gold monosulfide (C2/m), free carriers (electrons) / r2SCAN + spin-orbit coupling (remark: The undoped crystal's own electrons and holes change the coefficient by 10 μV/K or more up to 10¹⁸ per cm³ at 600 K and up to 10¹⁹ at 900 K, and the second set's often at heavier doping and lower temperature too. Those values hang on the gap, and on giving electrons and holes the same relaxation time. r2SCAN usually makes a gap too narrow. HSE06 gives these bands a gap of 1.00 eV) / Seebeck coefficient at 300 K (doping 1e+18 per cm³) -498 μV/K / Seebeck coefficient at 300 K (doping 1e+19 per cm³) -302 μV/K / Seebeck coefficient at 300 K (doping 1e+20 per cm³) -121 μV/K / Seebeck coefficient at 300 K (doping 1e+21 per cm³) -28 μV/K